{"compound": "PbAg₂GeO₄", "space_group": "I222", "system": "under 12 GPa", "method": "mTASK", "calculated Eg^dir [eV]": 1.964}